{"compound": "a-InGaO (In:Ga = 2:1)", "system": "O atom (bonded to 3 In and 1 Ga; 3.58 Å from the defect) at interstitial H (charge +1; as a hydroxyl; nearest metals Ga at 2.2 Å, Ga at 2.5 Å, In at 2.7 Å, In at 2.8 Å and Ga at 2.8 Å)", "method": "LAK on r2SCAN geometries", "remark": "such values missed their lab check; a learned potential made the glass", "¹⁷O quadrupole coupling constant (C_Q) [MHz]": -3.57}
{"compound": "beta-Si3N4", "space_group": "P63/m", "system": "C on N's site next to Mg on Si's site, charge 0, spin 1/2, on the N site with 3 Si at a mean 1.73 Å, about C1 symmetry, nucleus: Si with 4 N at 1.71 to 1.89 Å, 2.68 Å from the atom with the most spin", "method": "PBEsol on HSE06 geometries", "remark": "the isotropic part lacks core polarization", "²⁹Si isotropic hf coupling (Axx + Ayy + Azz)/3 [MHz]": -18.7, "²⁹Si dipolar hyperfine coupling T (A∥ = a_iso + 2T) [MHz]": -2.13}
{"compound": "HfSiO4", "space_group": "I41/amd", "system": "Nb on Si's site", "method": "r2SCAN with HSE06 band edges", "remark": "less sure for a partly filled d or f shell; the host's gap may be too narrow; this method missed its lab check", "(0/+) level relative to the valence band maximum [eV]": 4.84, "(0/+) level's depth below the conduction band minimum [eV]": 2.40, "(−/0) level relative to the valence band maximum [eV]": 5.75, "(−/0) level's depth below the conduction band minimum [eV]": 1.49}
{"compound": "oxygen vacancy with an added hydrogen atom near the interface of amorphous SiO₂ deposited on β-Ga₂O₃(2̄01)", "system": "1.0 Å into the β-Ga2O3 from interface 1", "method": "HSE06", "remark": "one site in one model; the passivant doesn't stay bonded at the defect; its depth differs with its charge", "net magnetic moment (spin only) in charge state +2 [Bohr magnetons]": 1, "nearest-neighbor distance of the H atom, to O, charge state +2 [Å]": 0.982, "IAO charge of the H atom, charge state +2 [e]": 0.37, "largest Hirshfeld-projected spin on any one atom, an Ga atom, charge state +2 [Bohr magnetons]": 0.16}